[SCAN] hexagonal La3 Mg3 Pt2 Zn1 (P-62m) (remark: doubtful: it includes the strain energy of another functional's geometry): E_f = -0.83 eV atom⁻¹
[HSE06] Cu6InGe (P4/mmm): E_f = -0.02 eV atom⁻¹
[SOGGA] tetragonal Mn1 Ru1 Ta2 (P4/mmm): E_f = -0.29 eV atom⁻¹
[SOGGA] NbCo3Ge2 (P63/mmc): E_f = -0.45 eV atom⁻¹
[LAK] rhombohedral Cd1 Pb3 S3 Se1 (R3m) (remark: doubtful: it includes the strain energy of another functional's geometry): E_f = -0.71 eV atom⁻¹
[PBEsol] SrCd4Ge3 (P4/mmm): E_f = -0.17 eV atom⁻¹
[PBEsol] orthorhombic Hf1 Pd1 Si1 (Pnma) (remark: doubtful: it includes the strain energy of another functional's geometry): E_f = -1.03 eV atom⁻¹
[r2SCAN+rVV10] orthorhombic ordered SnMgTe0.75Se1.25 (Cmm2): E_f = -0.73 eV atom⁻¹
[RPA@r2SCAN] tetragonal Mo1 Nb2 Pt1 (P4/mmm): E_f = -0.33 eV atom⁻¹
[rSCAN] tetragonal Cl4 F1 K2 V1 (P4/mmm): E_f = -2.23 eV atom⁻¹
[MS0] monoclinic Ga4 N2 P1 Sb1 (Cm) (remark: doubtful: it includes the strain energy of another functional's geometry): E_f = 0.21 eV atom⁻¹
[PET-OMAD-S (machine-learned potential)] orthorhombic ordered Zn0.25Hg0.75S0.25Te0.75 (Pmm2): E_f = -0.21 eV atom⁻¹